First-principles data

1. (100) KAg2VO4 surface (I-42m, No. 121), thickness t = 5.8 Å: LDA (remark: doubtful: it includes the strain energy of another functional's geometry) γ_surf 0.5 J/m²
2. HfVS2Se2, Cr_V in a sheet, site fraction 1/6: r²SCAN substitutional energy 0.5 eV